Simulation summary

Cu₂Sb₂Se₅ in C2/m
functional: vdW-DF2
V/N: 29 Å³/atom

Sn5Si3C4Ge4 in Cm
functional: PET-MAD-S 1.6 (machine-learned potential)
V/N: 19 Å³/atom

PtSnO₄ in Cmmm
functional: WC
V/N: 11 Å³/atom

Zr3MoAl2N2 in P3m1
functional: r2SCAN
V/N: 16 Å³/atom

Hg₄CdSeS₄ in P1
functional: PET-OMAD-S (machine-learned potential)
V/N: 26 Å³/atom

Ga3Al2N3SbAs in Cm
functional: r2SCAN
V/N: 16 Å³/atom

BiPTe₃ in C2/m
functional: r²SCAN+D3(BJ)
V/N: 31 Å³/atom

NaCoCaBaN in Imma
functional: SevenNet-0 (machine-learned potential)
V/N: 23 Å³/atom

AuCuCs₂Cl₆ in I4/mmm
functional: PBEsol
V/N: 27 Å³/atom

In3SbS6 in P21/m
functional: r2SCAN
V/N: 24 Å³/atom

Mn3CuO4 in Fmmm
functional: HSE06
V/N: 11 Å³/atom

CoPtCu in P4mm
functional: r2SCAN
V/N: 13 Å³/atom

Co₄Fe in I4/m
functional: r2SCAN
V/N: 11 Å³/atom

ordered Hg₀.₂Zn₀.₈Te in I4̄m2
functional: Stillinger-Weber (force field)
V/N: 29 Å³/atom

Al₂GaInP₂Sb₂ in Cm
functional: PET-OMAD-S (machine-learned potential)
V/N: 25 Å³/atom

Ti2VSi3 in Amm2
functional: PET-OMat-S (machine-learned potential)
V/N: 14 Å³/atom